Simulation summary

When the coincidence interface of Ir(111) with β-Si3N4(0001) (matched at 25:3 surface cells, rotated by 30°, Si3N4 strained by 3.2% and 3.2%) is calculated with r2SCAN meta-GGA (remark: not checked against measurements; an idealized interface), the work of cleaving inside the Ir, leaving its interfacial layer attached is 4.24 J/m².